DFT-r2SCAN predicts that Au2LaNi (Cmcm, orthorhombic) has a resistivity times mean free path along worst axis of 30.4 ×10⁻¹⁶ Ω m².
DFT-r2SCAN gives PaO(AsO4) (C2/c) a gap slope with pressure of 24.8 meV/GPa, a calculated gap slope with log volume of -0.40 eV, a calculated least direct gap slope with log volume of -0.40 eV and a hydrostatic bulk modulus of 16.2 GPa.
DFT-r2SCAN predicts that CoNi3Sc2 (P63/mmc, hexagonal) has a net magnetic moment of 0.00 μB per atom.
DFT-r2SCAN predicts that AuRh3Zr2 (P-3m1, trigonal) has an elastic constant (C11) of 296 GPa, an elastic constant (C12) of 170 GPa, an elastic constant (C13) of 122 GPa, an elastic constant (C33) of 323 GPa, an elastic constant (C44) of 37.2 GPa and an elastic constant (C14) of -26.4 GPa.